Calculated properties

## zinc-blende GaAs (F-43m, #216), copper substitutional on gallium paired with a sulfur substitutional on arsenic, charge -1, atom: Cu with 1 S at 2.35 Å and 3 As at 2.37 Å, part of the defect
PBEsol ΔSCF on r2SCAN geometries results
remark: such values missed their lab check, which had only other elements; one k-point can split like atoms by about 0.3 eV
Cu 2p core-level shift with respect to Cu_Ga in the -2 charge state: 0.24 eV

## monoclinic HfO2 (P2_1/c, #14), tin substitutional on hafnium paired with the copper interstitial, charge -1, atom: Cu with 3 O at 1.95 to 2.07 Å, 1 Sn at 2.42 Å and 3 Hf at 2.71 to 2.85 Å, part of the defect
PBEsol ΔSCF on r2SCAN geometries results
remark: such values missed their lab check, which had only other elements
Cu 2p core-level shift with respect to Cu_Hf in the -3 charge state: 2.30 eV